Pca2_1 Hf₀.₅Zr₀.₅O₂ (101) slab in vacuum (8 cation layers), c-axis polarization, plane-by-plane Hf/Zr alternation, 1 extra F⁻ on the + surface and as many extra H⁺ on the − surface per 37 Å² cell / r2SCAN+rVV10 (remark: not checked against measurements) / avg. bond length (cation layer no. 7 from the +P surface): 2.134 Å / avg. bond length (cation layer no. 8 from the +P surface): 2.071 Å